Compound; Symmetry; Case; Theory; Remark; Result; experiment
Al2InSb3(100) slab; I-4m2, No. 119; 11.1-Å-thick slab; r2SCAN; -; "mean nearest-neighbour (NN) spacing 2.696 Å; slab thickness d between the centres of the outermost atoms 9.637 Å; closest atom–atom distance 2.633 Å"; -
MnP-type palladium monosilicide; Pnma, No. 62; Au dopant on a Pd site, 1 in every 16 substituted; PBEsol; -; "unit-cell parameter a 5.587 Å; lattice constant b 3.450 Å; lattice parameter c 6.091 Å; average distance from the dopant site to its 10 nearest neighbors 2.698 Å; volumetric strain based on volume per atom 0.924 %"; -
SSe3W2; P3m1, No. 156; Bi dopant on a W site (next to 3 S and 3 Se), 1 in every 8 substituted; PBE+D3(BJ); doubtful: the moment doesn't fit the electron count, so bands are partly filled on this k-mesh; "net μ_spin per cell 0.506 μB; largest local magnetic moment (spin contribution) 0.093 μB"; -
lithium iron(III) oxide; I41/amd, No. 141; Zn dopant on a Fe site, 1 in every 8 substituted; PBEsol; -; "unit-cell parameter a 3.993 Å; average distance from the dopant site to its 6 nearest neighbors 2.067 Å; volumetric strain based on volume per atom 0.719 %"; -
alpha-PbO2-type tin dioxide(001) slab; Pbcn, No. 60; 7.9-Å-thick slab; HSE06@PBE; -; electron affinity (EA) 6.37 eV; SnO2 (phase not stated): electron affinity 4.3 eV (conduction band minimum relative to vacuum)
AsGa2In4P5; Cm, No. 8; -; LDA; -; effective mass of electrons 0.05 m_0; -
As4Mg2SiSn; C2, No. 5; neutral Si-on-Sn antisite, referenced to the elemental phases, 32 atoms per supercell, biaxial ε_∥ = -3% in (110); PBEsol; -; defect formation enthalpy ΔH_f -0.14 eV; -
rutile-type silica(001) slab; -; 4.0-Å-thick slab; r2SCAN; -; γ_surf 3.24 J/m²; SiO2 (amorphous): mean surface energy 0.27 J/m² (surface enthalpy)
gallium nitride; Cmc21, No. 36; Mg dopant on a Ga site, biaxial ε_∥ = -1.2% on (11-20), doping level 1/16; PBEsol; -; "unit-cell parameter a 3.227 Å; lattice constant b 5.444 Å; lattice parameter c 5.121 Å; average distance from the dopant site to its 4 nearest neighbors 2.030 Å; volumetric strain based on volume per atom 0.583 %"; -
Co2Fe3Ni(110) slab; P4/mmm, No. 123; 4.1-Å-thick slab; PBE; -; net magnetic moment μ 2.13 μ_B/atom; -
GaN6Sc5; Pm, No. 6; neutral Ga self-interstitial, pure-element reservoirs, 24-atom supercell; LDA; doubtful: it includes the strain energy of another functional's geometry; defect formation enthalpy ΔH_f 3.59 eV; -
Al12NbTa2Ti; Pmmm, No. 47; neutral Al-on-Ta antisite, 32 atoms/cell; r2SCAN; -; "mean outward NN displacement Δr around the defect 0.020 Å; max. displacement of host atoms 0.040 Å"; -
alpha-yttrium trialuminide(0001) slab; -; 4.6-Å-thick slab; PBEsol; -; DOS near E_F (about ±0.2 eV) 0.389 states/eV per atom; -
Ga3AlAs2P2; P1; Pb substituting for Ga (site 3 of 3), 1 in 12; PBEsol; doubtful: the moment doesn't fit the electron count, so bands are partly filled on this k-mesh; "net μ_spin per cell 0.552 μB; largest local magnetic moment (spin contribution) 0.049 μB"; -
alpha-Sn; Fd-3m; -; GFN1-xTB (tight binding); -; bulk elastic modulus 59 GPa; bulk modulus 42.6 GPa (α (diamond cubic))
GeSi9; R3m, No. 160; neutral missing Si atom (site 6 of 9), 40 atoms/cell; mBJ; -; "theoretical widest DOS gap near the Fermi level E_F 0.303 eV; theoretical energy gap between occupied and unoccupied states 0.000 eV"; -